{"compound": "OH-terminated monoclinic HfO₂(1̄11) (2.3 terminal and 2.3 bridging OH nm⁻²)", "system": "tricarbonyl(2,3-dimethylbutadiene)ruthenium adsorbed, 1.31 nm² surface unit cell, gas-phase pressure of 10 Pa", "method": "transition-state theory on optB88-vdW//r2SCAN+rVV10", "remark": "not checked against measurements", "common logarithm of the fraction of sites occupied by the intact molecule at equilibrium at 250 °C, disregarding reactions": -5.4}
{"compound": "clean TiN (100) facet", "system": "MoO2Cl2 adsorbed on a full inhibitor layer of 2,2,6,6-tetramethyl-3,5-heptanedione (enol) (bound by Hthd → C11H19O2* + ½ H2; 1.7 per nm²), less one molecule per cell,, 1.78 nm² surface unit cell, gas-phase pressure of 10 Pa", "method": "transition-state theory on r2SCAN+rVV10", "remark": "not checked against measurements; its electronic state is in doubt; with estimated vibrations", "common logarithm of the fraction of sites occupied by the intact molecule at equilibrium at 400 °C, disregarding reactions": 0.0}
{"compound": "bare cobalt(0001)", "system": "dicarbonyl(cyclopentadienyl)(ethyl)ruthenium adsorbed, 0.84 nm² surface unit cell, gas-phase pressure of 10 Pa", "method": "transition-state theory on r2SCAN+rVV10", "common logarithm of the fraction of sites occupied by the intact molecule at equilibrium at 250 °C, disregarding reactions": 0.0}
{"compound": "amorphous Al2O3 with 7.2 OH per nm²", "system": "MoO2Cl2 adsorbed on a full inhibitor layer of (dimethylamino)dimethyl(octyl)silane (bound by SiMe2(nOct)(NMe2) + H* → SiC10H23* + C2H7N; 2.7 per nm²), 1.11 nm² cell, gas at 10 Pa", "method": "transition-state theory on optB88-vdW//r2SCAN+rVV10", "remark": "not checked against measurements; one patch of a glass that a learned potential made; the slab has a lower form; with estimated vibrations", "common logarithm of the fraction of sites occupied by the intact molecule at equilibrium at 400 °C, disregarding reactions": -7.2}